{"compound": "K2PdPt2Te4", "space_group": "#69", "method": "sX-LDA", "remark": "doubtful: it includes the strain energy of another functional's geometry", "energy of mixing ΔE_mix (reference states: K2Pt3Te4 and K2Pd3Te4, both in space group Fmmm) [meV atom⁻¹]": 3.272}